When LiInO2 (lithium indium oxide) (R-3m) ([0001] axis strained uniaxially by +0.75%) is calculated with PBE+D3(BJ), the computed smallest valence-to-conduction band gap at the same k-point is 2.361 eV.